Al4P2AsSb [Cm] was studied in DFT-PBE, where its unit cell dimension a equals 13.47 angstrom, its unit-cell edge length b equals 4.058 angstrom, its lattice parameter c equals 7.026 angstrom, its density equals 3.217 g cm⁻³, its mean nearest-neighbour distance equals 2.436 angstrom and its conventional unit cell angle β equals 100.0 deg.
Within PBE+D3(BJ), 4Hc-tantalum(IV) selenide is found to have a formation enthalpy of -0.81 eV atom⁻¹.
Bi incorporated on the Ni sublattice in nickel monoxide (NiO) [No. 166] (under -3% of biaxial strain in the (0001) plane, 1 in 14) was studied in DFT-PBE (remark: doubtful: the moment doesn't fit the electron count, so bands are partly filled on this k-mesh), where its M_tot per cell equals 2.084 μB and its highest spin magnetic moment among all atomic sites equals 1.317 μB.
N incorporated on the O sublattice (site 2 of 3) in KLaTi2O6 [No. 123] (16.7% N) was studied in DFT-PBEsol, where its M_tot per cell equals 1 μB and its highest spin magnetic moment among all atomic sites equals 0.247 μB.
The (100) face of WGeSi [No. 107] (8.1 Å film) was studied in PET-OMAD-S (machine-learned potential), where its surface energy σ equals 2.43 J m⁻².
Within r2SCAN+SOC, Th4Al7Zn [No. 35] (close pair) (remark: doubtful: it includes the strain energy of another functional's geometry) is found to have a pair binding energy (negative = bound) of 0.007 eV.
Within DFT-PBEsol, the (11-20) face of ordered Hf0.5Zr0.5C [No. 166] (4.9 Å film) is found to have a mean nearest-neighbour distance of 2.258 angstrom, an extent of the slab's atomic coordinates along the surface normal of 3.171 angstrom and a shortest interatomic distance d_min of 2.232 angstrom.
Within DFT (LDA), C substituting for N (site 4 of 4) in Hf5Zr2N7 [R-3m] (14.3% C) is found to have a density of states within about 0.4 eV of the Fermi energy of 0.291 states/eV per atom.
Ba2ZrHfO6 [Fm-3m] was studied in PET-MAD-S 1.6 (machine-learned potential), where its average volume per atom equals 14.7 A^3/atom.
Within DFT-PBE, a neutral Mo vacancy in WMoS3Se [Cm] (36-atom cell) is found to have a M_tot per cell of 0.000 μB and a highest spin magnetic moment among all atomic sites of 0.000 μB.
The (11-20) face of BaHgO2 [No. 166] (8.4 Å film) was studied in PBE+D3(BJ), where its IP equals 4.23 eV.
Ti substituting for Nb (site 2 of 3) in TaNb3C3 [R3m] (under +1.5% of biaxial strain in the (0001) plane (on the ordered crystal's own axes), 1 in 12) was studied in r2SCAN+SOC (remark: doubtful: it includes the strain energy of another functional's geometry), where its substitution energy E_sub equals -0.15 eV.
Within PBEsol+D3(BJ), Sn incorporated on the In sublattice in InAlO3 [No. 155] (25% Sn) (remark: doubtful: the k-mesh, or the interpolation on it, may be too coarse) is found to have a M_tot per cell of 0.093 μB and a highest spin magnetic moment among all atomic sites of 0.028 μB.
Within DFT-PBEsol, a neutral missing Cr atom (site 2 of 3) in ZnCr2O2Se2 [No. 8] (28-atom cell) (remark: doubtful: the moment doesn't fit the electron count, so bands are partly filled on this k-mesh) is found to have a M_tot per cell of 18.54 μB and a highest spin magnetic moment among all atomic sites of 2.326 μB.
A two-dimensional (2D) nanosheet of TiGaCl6 [No. 146] (1 layer) was studied in DFT-PBEsol, where its IP equals 5.56 eV.
Ca2PbF6 [No. 164] was studied in DFT-PBE, where its average volume per atom equals 15.3 A^3/atom.